Simulation summary

ordered GeSe0.75Te0.25 (#6), +1.6% uniaxial strain along [010] by r2SCAN+rVV10 -> longest Se–X distance (X = first-shell neighbor) 2.599 Å, mean transverse normal strain -0.795 %
aluminum selenide Al2Se3 (#33), at 3 GPa by r2SCAN -> longest Se–X distance (X = first-shell neighbor) 2.741 Å, change in cell volume -5.540 %
V2Se3 (C2/m), -1.6% uniaxial strain along [010] by r2SCAN+D3(BJ) -> longest Se–X distance (X = first-shell neighbor) 2.549 Å, mean transverse normal strain 0.287 %
BiTeSe3 (P21/m), at 1.5 GPa by r2SCAN -> longest Se–X distance (X = first-shell neighbor) 3.248 Å, change in cell volume -5.797 %
lanthanum platinum selenide La4PtSe3 (#65), -1% uniaxial strain along [010] by r2SCAN -> longest Se–X distance (X = first-shell neighbor) 3.152 Å, mean transverse normal strain 0.213 %
lutetium selenide LuSe5 (#63), at 1.5 GPa by r2SCAN+D3(BJ) -> longest Se–X distance (X = first-shell neighbor) 2.989 Å, change in cell volume -5.033 %
Mg2SnCdSe4 (C2/m), -0.75% biaxial strain in the (010) plane by HSE06 -> longest Se–X distance (X = first-shell neighbor) 2.958 Å, strain along the (010) plane normal 0.606 %
lead magnesium selenide Pb2MgSe3 (#71), +3% biaxial strain in the (001) plane by HSE06 -> longest Se–X distance (X = first-shell neighbor) 3.164 Å, strain along the (001) plane normal -1.920 %
strontium tin selenide SrSn2Se3 (#71), +1.2% uniaxial strain along [010] by HSE06 -> longest Se–X distance (X = first-shell neighbor) 3.106 Å, mean transverse normal strain -0.119 %
CdZn4S2Se3 (#44), -2% biaxial strain in the (100) plane by HSE06 -> longest Se–X distance (X = first-shell neighbor) 2.606 Å, strain along the (100) plane normal 1.651 %
silver zinc gallium selenide AgZnGaSe3 (#8), +0.5% uniaxial strain along [010] by HSE06 -> longest Se–X distance (X = first-shell neighbor) 2.662 Å, mean transverse normal strain -0.147 %
MgAg2TeSe4 (#74), +0.5% biaxial strain in the (010) plane by r2SCAN -> longest Se–X distance (X = first-shell neighbor) 2.910 Å, strain along the (010) plane normal -0.534 %
SnGe2SSe5 (#8), +1.6% biaxial strain in the (001) plane by HSE06+D3 -> longest Se–X distance (X = first-shell neighbor) 2.704 Å, strain along the (001) plane normal -1.219 %
C18H14O2Se2 (#2), at 2 GPa by r2SCAN+D3(BJ) -> longest Se–X distance (X = first-shell neighbor) 1.872 Å, change in cell volume -11.05 %
wurtz-stannite MgCu2SiSe4, +1% uniaxial strain along [010] by HSE06 -> longest Se–X distance (X = first-shell neighbor) 2.612 Å
In3GaSe3S (#8), +2% biaxial strain in the (100) plane by HSE06+D3 -> longest Se–X distance (X = first-shell neighbor) 2.672 Å, strain along the (100) plane normal -1.412 %
Tl2Cu2ZrSe4 (C2/m), +1% biaxial strain in the (001) plane by HSE06 -> longest Se–X distance (X = first-shell neighbor) 2.725 Å
Ag2CdSiSe2Te2 (#42), -1% biaxial strain in the (001) plane by HSE06 -> longest Se–X distance (X = first-shell neighbor) 2.746 Å, strain along the (001) plane normal 1.332 %
Cd4SeTeS2 (#38) by r2SCAN -> longest Se–X distance (X = first-shell neighbor) 2.679 Å
Sn2MnSe3S3 (#8), +0.5% biaxial strain in the (001) plane by r2SCAN+rVV10 -> longest Se–X distance (X = first-shell neighbor) 2.674 Å
SrPb4Se4S (#71), -2% biaxial strain in the (100) plane by HSE06 -> longest Se–X distance (X = first-shell neighbor) 3.090 Å, strain along the (100) plane normal 1.532 %
Zr3S3Se2Te (#8), -1.5% biaxial strain in the (001) plane by r2SCAN+D3(BJ) -> longest Se–X distance (X = first-shell neighbor) 2.704 Å, strain along the (001) plane normal 0.739 %
gallium aluminum selenide GaAlSe3 (#36) by r2SCAN+D3(BJ) -> longest Se–X distance (X = first-shell neighbor) 2.697 Å
GaSbSe (Cm), at 4 GPa by r2SCAN+rVV10 -> longest Se–X distance (X = first-shell neighbor) 2.452 Å, change in cell volume -11.00 %
Se2S (#4), -3.6% biaxial strain in the (001) plane by HSE06+D3 (remark: doubtful: two programs disagree under rev-vdW-DF2) -> longest Se–X distance (X = first-shell neighbor) 2.353 Å
Se (#15), at 8 GPa by rev-vdW-DF2 -> longest Se–X distance (X = first-shell neighbor) 2.606 Å, change in cell volume -26.13 %
MoSn2S4Se2 (#12), +2% biaxial strain in the (001) plane by r2SCAN+rVV10 -> longest Se–X distance (X = first-shell neighbor) 2.697 Å, strain along the (001) plane normal -2.389 %
W2MoReSe8 (Imm2) by r2SCAN+D3(BJ) -> longest Se–X distance (X = first-shell neighbor) 2.580 Å
CuBSSe (#9), at 4 GPa by HSE06 -> longest Se–X distance (X = first-shell neighbor) 2.059 Å, change in cell volume -3.464 %
Cu4HfZrSe6 (Pm), -1.6% uniaxial strain along [010] by r2SCAN+D3(BJ) -> longest Se–X distance (X = first-shell neighbor) 2.772 Å, mean transverse normal strain 0.429 %
VSnS3Se (#46), -1% biaxial strain in the (001) plane by PBEsol -> longest Se–X distance (X = first-shell neighbor) 2.931 Å, strain along the (001) plane normal 0.456 %
SbTeSe3 (#11), at 1.5 GPa by r2SCAN (remark: doubtful: the cell's symmetry or starting geometry may have kept it from a lower structure) -> longest Se–X distance (X = first-shell neighbor) 3.018 Å, change in cell volume -5.705 %